Relaxed structures from a DFT study of the reaction SiH2Br2(g) → SiH2Br* + Br* (dissociative adsorption; SiH2Br goes to the Si rest atom and Br to the Si adatom) at an adatom and the nearest rest atom (bare Si and bare Si) on clean Si(111)-2×2 with adatoms

They can include metastable forms and reference structures, such as a clean host or a free molecule. Learned potentials proposed many of the starting structures, and made any amorphous part.

A slab (Br2H14Si100), relaxed in r2SCAN+rVV10 with the first 36 atoms held:
116
Lattice="13.3149 0 0 6.6575 11.5311 0 0 0 30" pbc="T T F"
H 0 0 6
H 6.657 0 6
H 3.329 1.922 6
H 9.986 1.922 6
H 6.658 3.844 6
H 13.315 3.844 6
H 3.329 5.766 6
H 9.986 5.766 6
H 6.657 7.687 6
H 13.315 7.687 6
H 9.986 9.609 6
H 16.644 9.609 6
Si 0 0 7.49
Si 6.657 0 7.49
Si 3.329 1.922 7.49
Si 9.986 1.922 7.49
Si 6.658 3.844 7.49
Si 13.315 3.844 7.49
Si 3.329 5.766 7.49
Si 9.986 5.766 7.49
Si 6.657 7.687 7.49
Si 13.315 7.687 7.49
Si 9.986 9.609 7.49
Si 16.644 9.609 7.49
Si 2.219 0 8.275
Si 8.877 0 8.275
Si 5.548 1.922 8.275
Si 12.205 1.922 8.275
Si 2.219 3.844 8.275
Si 8.877 3.844 8.275
Si 5.548 5.766 8.275
Si 12.205 5.766 8.275
Si 8.877 7.687 8.275
Si 15.534 7.687 8.275
Si 5.548 9.609 8.275
Si 12.205 9.609 8.275
Si 2.215 0.006 10.637
Si 5.548 1.922 10.589
Si 12.212 1.922 10.636
Si 2.216 3.838 10.637
Si 8.872 3.851 10.637
Si 5.555 5.765 10.637
Si 12.206 5.765 10.589
Si 8.872 7.68 10.637
Si 15.53 7.694 10.637
Si 5.548 9.608 10.589
Si 12.212 9.609 10.636
Si 15.53 11.525 10.637
Si 4.45 0.021 11.393
Si 7.743 1.922 11.394
Si 4.45 3.823 11.395
Si 11.107 3.864 11.394
Si 14.401 5.765 11.395
Si 4.45 7.707 11.395
Si 11.108 7.666 11.394
Si 7.743 9.609 11.394
Si 17.765 11.51 11.392
Si 1.109 1.922 11.458
Si 7.766 5.765 11.462
Si 14.424 9.608 11.458
Si 4.476 0.067 13.746
Si 7.691 1.923 13.748
Si 4.477 3.777 13.748
Si 11.133 3.91 13.747
Si 14.348 5.766 13.749
Si 11.134 7.62 13.747
Si 4.476 7.753 13.748
Si 7.69 9.608 13.748
Si 17.791 11.463 13.745
Si 14.423 1.924 13.833
Si 7.764 5.766 13.839
Si 14.422 9.608 13.833
Si 9.987 1.92 14.17
Si 3.329 5.765 14.177
Si 9.987 9.609 14.171
Si 0.004 0.007 14.651
Si 3.319 1.922 14.652
Si 6.66 3.849 14.661
Si 13.318 3.839 14.656
Si 9.977 5.765 14.655
Si 6.659 7.682 14.661
Si 13.318 7.693 14.656
Si 16.634 9.608 14.652
Si 13.319 11.525 14.652
Si 9.984 1.931 16.444
Si 9.985 9.612 16.444
Si 3.333 5.771 16.451
Si 6.583 0.126 17.053
Si 3.468 1.924 17.053
Si 6.582 3.72 17.063
Si 13.241 3.973 17.059
Si 10.128 5.769 17.056
Si 13.24 7.562 17.059
Si 6.583 7.814 17.064
Si 16.783 9.614 17.053
Si 19.897 11.409 17.052
Si 8.93 0.1 17.568
Si 12.096 1.924 17.568
Si 8.929 3.751 17.569
Si 15.589 3.942 17.572
Si 5.441 5.767 17.586
Si 15.588 7.595 17.572
Si 8.93 7.786 17.569
Si 12.096 9.611 17.569
Si 8.928 11.437 17.569
Si 5.541 1.917 18.165
Si 12.201 5.767 18.175
Si 18.856 9.617 18.165
Si 9.986 1.926 18.849
Si 9.986 9.609 18.85
Si 3.332 5.767 18.857
H 9.378 5.78 20.322
Br 7.064 3.97 21.026
Br 7.051 7.577 21.016
Si 8.297 5.779 21.332
H 8.813 5.784 22.713

A slab (Br2H14Si100), relaxed in r2SCAN+rVV10 with the first 36 atoms held:
116
Lattice="13.3149 0 0 6.6575 11.5311 0 0 0 30" pbc="T T F"
H 0 0 6
H 6.657 0 6
H 3.329 1.922 6
H 9.986 1.922 6
H 6.658 3.844 6
H 13.315 3.844 6
H 3.329 5.766 6
H 9.986 5.766 6
H 6.657 7.687 6
H 13.315 7.687 6
H 9.986 9.609 6
H 16.644 9.609 6
Si 0 0 7.49
Si 6.657 0 7.49
Si 3.329 1.922 7.49
Si 9.986 1.922 7.49
Si 6.658 3.844 7.49
Si 13.315 3.844 7.49
Si 3.329 5.766 7.49
Si 9.986 5.766 7.49
Si 6.657 7.687 7.49
Si 13.315 7.687 7.49
Si 9.986 9.609 7.49
Si 16.644 9.609 7.49
Si 2.219 0 8.275
Si 8.877 0 8.275
Si 5.548 1.922 8.275
Si 12.205 1.922 8.275
Si 2.219 3.844 8.275
Si 8.877 3.844 8.275
Si 5.548 5.766 8.275
Si 12.205 5.766 8.275
Si 8.877 7.687 8.275
Si 15.534 7.687 8.275
Si 5.548 9.609 8.275
Si 12.205 9.609 8.275
Si 2.214 0.007 10.636
Si 5.548 1.922 10.589
Si 12.212 1.922 10.637
Si 2.215 3.837 10.637
Si 8.874 3.851 10.636
Si 5.556 5.766 10.637
Si 12.206 5.766 10.589
Si 8.873 7.681 10.637
Si 15.531 7.693 10.636
Si 5.548 9.609 10.589
Si 12.213 9.609 10.637
Si 15.531 11.525 10.637
Si 4.449 0.021 11.391
Si 7.744 1.923 11.392
Si 4.45 3.823 11.395
Si 11.108 3.865 11.395
Si 14.401 5.765 11.396
Si 4.451 7.708 11.396
Si 11.108 7.667 11.395
Si 7.744 9.609 11.395
Si 17.766 11.51 11.394
Si 1.109 1.922 11.46
Si 7.767 5.766 11.461
Si 14.426 9.608 11.457
Si 4.474 0.067 13.743
Si 7.693 1.925 13.743
Si 4.477 3.778 13.748
Si 11.134 3.91 13.747
Si 14.348 5.766 13.75
Si 11.134 7.62 13.749
Si 4.476 7.754 13.749
Si 7.691 9.61 13.75
Si 17.792 11.464 13.746
Si 14.422 1.923 13.835
Si 7.767 5.767 13.836
Si 14.426 9.607 13.83
Si 9.989 1.921 14.174
Si 3.329 5.765 14.176
Si 9.987 9.609 14.174
Si 13.319 11.524 14.638
Si 0.003 0.007 14.657
Si 3.32 1.922 14.653
Si 13.318 3.838 14.658
Si 6.662 3.85 14.656
Si 9.978 5.765 14.658
Si 6.661 7.681 14.658
Si 13.319 7.695 14.657
Si 16.636 9.61 14.657
Si 9.985 1.931 16.445
Si 9.983 9.614 16.45
Si 16.64 5.773 16.451
Si 6.587 0.124 17.029
Si 3.467 1.924 17.054
Si 6.588 3.725 17.057
Si 13.24 3.972 17.062
Si 10.132 5.767 17.061
Si 13.24 7.563 17.06
Si 6.583 7.817 17.062
Si 16.787 9.615 17.06
Si 19.894 11.408 17.06
Si 8.929 0.102 17.567
Si 12.091 1.924 17.573
Si 8.932 3.749 17.58
Si 15.587 3.943 17.573
Si 5.437 5.769 17.575
Si 15.586 7.598 17.575
Si 8.931 7.784 17.572
Si 12.098 9.613 17.568
Si 8.927 11.439 17.573
Si 5.55 1.916 18.145
Si 12.204 5.768 18.178
Si 18.86 9.612 18.178
Si 9.972 1.922 18.857
Si 16.642 5.769 18.856
Si 9.986 9.612 18.854
H 13.692 11.169 19.88
Si 6.531 0.151 21.168
H 5.09 0.447 21.19
Br 7.672 1.981 21.686
Br 13.583 10.113 22.679

A slab (Br2H14Si100), relaxed in r2SCAN+rVV10 with the first 36 atoms held:
116
Lattice="13.3149 0 0 6.6575 11.5311 0 0 0 30" pbc="T T F"
H 0 0 6
H 6.657 0 6
H 3.329 1.922 6
H 9.986 1.922 6
H 6.658 3.844 6
H 13.315 3.844 6
H 3.329 5.766 6
H 9.986 5.766 6
H 6.657 7.687 6
H 13.315 7.687 6
H 9.986 9.609 6
H 16.644 9.609 6
Si 0 0 7.49
Si 6.657 0 7.49
Si 3.329 1.922 7.49
Si 9.986 1.922 7.49
Si 6.658 3.844 7.49
Si 13.315 3.844 7.49
Si 3.329 5.766 7.49
Si 9.986 5.766 7.49
Si 6.657 7.687 7.49
Si 13.315 7.687 7.49
Si 9.986 9.609 7.49
Si 16.644 9.609 7.49
Si 2.219 0 8.275
Si 8.877 0 8.275
Si 5.548 1.922 8.275
Si 12.205 1.922 8.275
Si 2.219 3.844 8.275
Si 8.877 3.844 8.275
Si 5.548 5.766 8.275
Si 12.205 5.766 8.275
Si 8.877 7.687 8.275
Si 15.534 7.687 8.275
Si 5.548 9.609 8.275
Si 12.205 9.609 8.275
Si 2.215 0.007 10.636
Si 5.547 1.922 10.589
Si 12.213 1.922 10.637
Si 2.215 3.838 10.637
Si 8.873 3.85 10.636
Si 5.555 5.765 10.637
Si 12.206 5.766 10.589
Si 8.873 7.68 10.637
Si 15.53 7.694 10.637
Si 5.547 9.609 10.588
Si 12.212 9.609 10.637
Si 15.53 11.525 10.637
Si 4.45 0.021 11.394
Si 7.742 1.922 11.393
Si 4.45 3.823 11.396
Si 11.108 3.865 11.394
Si 14.401 5.765 11.396
Si 4.45 7.707 11.394
Si 11.108 7.666 11.395
Si 7.743 9.609 11.393
Si 17.765 11.51 11.393
Si 1.109 1.922 11.459
Si 7.767 5.764 11.459
Si 14.424 9.609 11.46
Si 4.476 0.067 13.746
Si 7.691 1.922 13.745
Si 4.477 3.778 13.75
Si 11.134 3.91 13.746
Si 11.133 7.62 13.749
Si 4.476 7.754 13.747
Si 7.69 9.61 13.746
Si 17.79 11.467 13.745
Si 1.11 1.923 13.835
Si 7.768 5.763 13.834
Si 14.347 5.765 13.751
Si 14.422 9.61 13.836
Si 9.986 1.924 14.174
Si 3.328 5.766 14.177
Si 9.986 9.609 14.17
Si 0.003 0.008 14.651
Si 3.321 1.922 14.657
Si 6.662 3.849 14.657
Si 13.317 3.836 14.659
Si 9.978 5.763 14.658
Si 6.662 7.679 14.651
Si 13.318 7.694 14.658
Si 16.636 9.61 14.652
Si 13.317 11.527 14.656
Si 9.984 1.921 16.443
Si 9.982 9.611 16.444
Si 16.638 5.772 16.453
Si 6.585 0.124 17.056
Si 3.476 1.923 17.06
Si 6.582 3.714 17.061
Si 13.239 3.967 17.063
Si 10.131 5.763 17.061
Si 13.237 7.562 17.061
Si 6.588 7.806 17.052
Si 16.787 9.612 17.05
Si 19.901 11.411 17.051
Si 8.931 0.096 17.573
Si 12.088 1.918 17.576
Si 8.93 3.742 17.575
Si 15.587 3.939 17.574
Si 5.437 5.763 17.572
Si 15.584 7.6 17.578
Si 8.933 7.781 17.57
Si 12.093 9.61 17.566
Si 8.93 11.438 17.57
Si 5.549 1.917 18.179
Si 12.204 5.763 18.179
Si 5.554 9.608 18.152
Si 9.985 9.611 18.849
Si 9.981 1.906 18.858
Si 16.643 5.768 18.857
H 16.782 9.756 20.209
Br 13.828 10.177 20.754
Si 15.95 10.121 21.374
Br 9.945 0.585 22.091
H 16.08 9.185 22.505
